According to DFT-PBE, Sn4Te3Se (Pm-3m) (remark: doubtful: the cell and its end members may not have kept one structure) has an energy of mixing from SnTe and SnSe in the Fm-3m structure of 20.92 meV/atom.